compound, symmetry, system, functional, result
monoclinic Au1 Na1 Se2(010) surface, P21/c, t_film = 12.5 Å, rMS-RPBEl, E_vac − E_CBM 4.52 eV
La6Sb2AsTe3, P-1, -, GGA-PBEsol, average DOS within approximately ±0.4 eV of the Fermi level 0.447 states/eV per atom
monoclinic Co1 P1 S1(001) surface, P21/c, t_film = 13.3 Å, HSE, E_vac − E_CBM 4.70 eV
trigonal Au2 K1 Te2 Tl1(11-20) surface, P-3m1, t_film = 9.3 Å, r²SCAN, mean nearest-neighbour (NN) spacing 2.834 Å; film thickness measured between the outermost atomic centers 7.620 Å; closest atom–atom distance 2.585 Å